DFT results

Q: What does r2SCAN give for MnCoB in #46?
A: The volume is 9.2 Å³/atom.

Task: estimate the HSE06 result for Li2ZnGe2Si2 in I-4.
Answer: computed band gap 0.44 eV

Q: What does PBE give for CsRhP in #129?
A: The net magnetic moment is 0.00 μB/atom.

Q: What does HSE06 give for LuAl<sub>3</sub>Se<sub>6</sub> in #162?
A: The computed least direct gap is 1.82 eV.

Task: estimate the r2SCAN result for K<sub>2</sub>PtH<sub>4</sub> in #139.
Answer: net magnetic moment 0.00 μB/atom

Task: estimate the PBE result for CaCl2-type calcium dibromide.
Answer: net magnetic moment 0.00 μB/atom

Q: What does r²SCAN+rVV10 give for K2LiAs3Te3O18 in P3?
A: The formation energy is -1.43 eV/atom.

Task: estimate the r²SCAN+rVV10 result for Cs<sub>2</sub>CrS<sub>2</sub>F<sub>4</sub> in #12.
Answer: volume 23.1 Å³/atom